Calculated properties

Calculations on low kalsilite (KAlSiO<sub>4</sub>) ((11-20) in-plane biaxial strain of -2%) with DFT (PBEsol) yield a CBM effective mass of 0.49 m₀.
Calculations on SrHfO<sub>3</sub> [Imma] with AM05 yield a CBM effective mass of 0.56 m₀.
Calculations on InScO<sub>3</sub> [P3m1] (+2.4% biaxial strain parallel to (11-20), zero out-of-plane strain) with DFT (PBEsol) yield a CBM effective mass of 0.32 m₀.
With DFT-LDA, we obtain for Zn<sub>3</sub>HgS<sub>2</sub>Se<sub>2</sub> [Cm] a CBM effective mass of 0.07 m₀.
With DFT (PBE), we obtain for K<sub>2</sub>YTe<sub>2</sub>F [Cmmm] a CBM effective mass of 0.34 m₀.
With PBEsol+D3(BJ), we obtain for Mg<sub>10</sub>SSe<sub>8</sub>Te [Cm] a CBM effective mass of 0.18 m₀.
Calculations on Pb2ZnF6 [I4/mmm] (at 2.5 GPa) with r²SCAN+rVV10 yield a CBM effective mass of 0.79 m₀.
With DFT (PBE), we obtain for Mg<sub>3</sub>ZnF<sub>8</sub> [Pmmm] a CBM effective mass of 0.56 m₀.
Calculations on HfTi<sub>3</sub>O<sub>8</sub> [Cmmm] ((100) in-plane biaxial strain of -3%) with GFN1-xTB (tight binding) (remark: doubtful) yield a CBM effective mass of 3.51 m₀.
Calculations on PbCd<sub>3</sub>S<sub>2</sub>Se<sub>2</sub> [Cm] with DFT (PBEsol) yield a CBM effective mass of 0.29 m₀.
With DFT (PBEsol), we obtain for MgHf<sub>2</sub>O<sub>5</sub> [Cmcm] (uniaxial [001] strain of +1.5%) a CBM effective mass of 0.47 m₀.
With DFT (PBEsol), we obtain for Cu<sub>2</sub>GaAlO<sub>4</sub> [P2/m] a CBM effective mass of 0.57 m₀.
Calculations on ScIn<sub>3</sub>O<sub>6</sub> [P-3m1] with DFT (PBEsol) yield a CBM effective mass of 0.24 m₀.
Calculations on PbGe<sub>2</sub>SiO<sub>8</sub> [Cmm2] with DFT (PBE) yield a CBM effective mass of 0.20 m₀.
Calculations on HfZrTi<sub>2</sub>O<sub>8</sub> [Pmm2] with DFT-LDA yield a CBM effective mass of 0.91 m₀.
With r²SCAN+rVV10, we obtain for SrSnBr4 [P4/nmm] (at 2 GPa) a CBM effective mass of 0.51 m₀.
With optB88-vdW, we obtain for In<sub>3</sub>Al<sub>2</sub>BN<sub>6</sub> [Cm] a CBM effective mass of 0.18 m₀.
With DFT (PBE), we obtain for Cu<sub>2</sub>ScAlO<sub>4</sub> [P-3m1] a CBM effective mass of 0.59 m₀.
Calculations on HfSiO4 [Cmmm] with DFT (PBEsol) yield a CBM effective mass of 0.52 m₀.
Calculations on GaAlO<sub>3</sub> [R3c] (uniaxial [0001] strain of +1.6%) with DFT (PBEsol) yield a CBM effective mass of 0.32 m₀.
With DFT (PBE), we obtain for SnSi<sub>3</sub>O<sub>8</sub> [C2] a CBM effective mass of 0.73 m₀.
With GLLB-SC, we obtain for WMoSe4 [P-6m2] (+1% biaxial strain in the (0001) plane) a CBM effective mass of 0.54 m₀.
With DFT (PBEsol), we obtain for SnMgGe<sub>2</sub>N<sub>4</sub> [Cm] ((001) in-plane biaxial strain of +2.4%) (remark: doubtful: the k-points may have missed a band edge, or a crossing of bands) a CBM effective mass of 0.65 m₀.
Calculations on Ta<sub>2</sub>O<sub>5</sub> [Cmmm] (uniaxial [100] strain of +3%) with r2SCAN meta-GGA (remark: doubtful) yield a CBM effective mass of 0.43 m₀.